Computed values

| compound | symmetry | system | theory | remark | result |
|---|---|---|---|---|---|
| MgCu4P2 | R-3m | - | WC | - | D(E) averaged from about 0.2 eV below to about 0.2 eV above EF 0.149 states/eV per atom |
| Sr2ErPt4Si3 | P-4m2 | -2% biaxial strain in the (001) plane | GGA-PBEsol | doubtful | D(E) averaged from about 0.2 eV below to about 0.2 eV above EF 0.968 states/eV per atom; spin polarisation in the vicinity of the Fermi level -52.19 %; E_strained − E_unstrained -18.77 meV atom⁻¹ |
| Rb2WClI2Br3 | Fmm2 | +1% uniaxial deformation along [100], cell otherwise fixed | GGA-PBEsol | - | D(E) averaged from about 0.2 eV below to about 0.2 eV above EF 1.117 states/eV per atom; E_strained − E_unstrained 0.265 meV atom⁻¹; uniaxial stress σ (positive in tension) 0.184 GPa |
| MnCo2In | Fm-3m | on the lattice of MnCo2Al | r²SCAN | - | D(E) averaged from about 0.2 eV below to about 0.2 eV above EF 0.687 states/eV per atom; average Fermi velocity 2.725 10⁵ m/s; spin polarisation in the vicinity of the Fermi level 4.16 %; isotropic shear modulus μ (Hill approximation) 121.5 GPa; E_Hill 322.0 GPa; second-order elastic constant C11 392.3 GPa |
| ScTaCo4Ga2 | P-6m2 | - | r²SCAN | - | D(E) averaged from about 0.2 eV below to about 0.2 eV above EF 0.759 states/eV per atom; spin polarisation in the vicinity of the Fermi level -20.17 %; largest atomic spin magnetic moment 1.260 Bohr magnetons |
| IrRh2Fe3Cu2 | Fmmm | - | DFT-LDA | - | D(E) averaged from about 0.2 eV below to about 0.2 eV above EF 0.946 states/eV per atom; spin polarisation in the vicinity of the Fermi level -17.96 %; largest atomic spin magnetic moment 2.845 Bohr magnetons |
| Y4Zn4AlPb | P4/m | - | HSE | - | D(E) averaged from about 0.2 eV below to about 0.2 eV above EF 0.391 states/eV per atom |
| WO2 | Fm-3m | - | r²SCAN | - | D(E) averaged from about 0.2 eV below to about 0.2 eV above EF 1.543 states/eV per atom; average Fermi velocity 1.927 10⁵ m/s; isotropic shear modulus μ (Hill approximation) 27.81 GPa; E_Hill 81.13 GPa; second-order elastic constant C11 327.8 GPa; second-order elastic constant C12 324.9 GPa |
| B19 VPt | - | at a pressure of 5 GPa | r²SCAN | - | D(E) averaged from about 0.2 eV below to about 0.2 eV above EF 0.941 states/eV per atom; average Fermi velocity 3.331 10⁵ m/s |
| MoRuIrO6 | P3m1 | -3.6% biaxial strain in the (0001) plane | MS1 | doubtful: the cells may be in different spin or electronic states, so their differences needn't come from the stated change | D(E) averaged from about 0.2 eV below to about 0.2 eV above EF 0.196 states/eV per atom; spin polarisation in the vicinity of the Fermi level 48.87 %; largest atomic spin magnetic moment 1.557 Bohr magnetons |
| Ca2SrAl2As4 | C2/m | - | GGA-PBEsol | - | D(E) averaged from about 0.2 eV below to about 0.2 eV above EF 0.028 states/eV per atom |
| Ca6In2O | Fm-3m | biaxially strained by +2% in the (110) plane, cell otherwise fixed | DFT-LDA | - | D(E) averaged from about 0.2 eV below to about 0.2 eV above EF 1.080 states/eV per atom |
| Sn3Bi4 | P-43m | at 2 GPa | GGA-PBEsol | - | D(E) averaged from about 0.2 eV below to about 0.2 eV above EF 0.191 states/eV per atom |
| Ag2SnSbSe4 | P2/m | - | r²SCAN+D3(BJ) | - | D(E) averaged from about 0.2 eV below to about 0.2 eV above EF 0.210 states/eV per atom |
| HfSnMgN | Cmcm | - | rVV10 | - | D(E) averaged from about 0.2 eV below to about 0.2 eV above EF 0.340 states/eV per atom |
| fluorite-type neptunium dihydride | - | biaxially strained by +2.4% in the (001) plane, cell otherwise fixed | GGA-PBEsol | not the ground state | D(E) averaged from about 0.2 eV below to about 0.2 eV above EF 1.601 states/eV per atom; average Fermi velocity 1.260 10⁵ m/s; spin polarisation in the vicinity of the Fermi level 77.14 %; largest atomic spin magnetic moment 3.013 Bohr magnetons; E_strained − E_unstrained 6.914 meV atom⁻¹; half-trace of the in-plane stress tensor (compression negative) 3.652 GPa |
| FeTi2Ga2 | P4/mbm | - | GAM | - | D(E) averaged from about 0.2 eV below to about 0.2 eV above EF 0.756 states/eV per atom; spin polarisation in the vicinity of the Fermi level -7.02 %; largest atomic spin magnetic moment 2.806 Bohr magnetons |
| Mn3Fe2Co2 | Fmmm | uniaxial [001] strain of +0.8% | GGA-PBEsol | - | D(E) averaged from about 0.2 eV below to about 0.2 eV above EF 1.579 states/eV per atom; spin polarisation in the vicinity of the Fermi level 9.75 %; largest atomic spin magnetic moment 2.255 Bohr magnetons; E_strained − E_unstrained 0.590 meV atom⁻¹; uniaxial stress σ (positive in tension) 2.425 GPa |
| Nb2VSe4Te2 | P3m1 | - | DFT-LDA | - | D(E) averaged from about 0.2 eV below to about 0.2 eV above EF 0.931 states/eV per atom; spin polarisation in the vicinity of the Fermi level 3.39 %; largest atomic spin magnetic moment 0.699 Bohr magnetons |
| TiAl2Pt | P4/mmm | - | r²SCAN-L | - | D(E) averaged from about 0.2 eV below to about 0.2 eV above EF 0.508 states/eV per atom; average Fermi velocity 4.751 10⁵ m/s |
| NbW2Ge2Si4 | Fmm2 | uniaxial [010] strain of -2.25% | HSE | - | D(E) averaged from about 0.2 eV below to about 0.2 eV above EF 0.237 states/eV per atom |
| Ti8Re | I4/mmm | - | HSE12s | - | D(E) averaged from about 0.2 eV below to about 0.2 eV above EF 1.387 states/eV per atom |
| NbTiMoTe6 | P3m1 | - | r²SCAN+rVV10 | - | D(E) averaged from about 0.2 eV below to about 0.2 eV above EF 0.475 states/eV per atom |
| Ta2SnS4Se2 | P3m1 | under biaxial strain of +2.4% in the (0001) plane | vdW-DF-cx | - | D(E) averaged from about 0.2 eV below to about 0.2 eV above EF 0.725 states/eV per atom |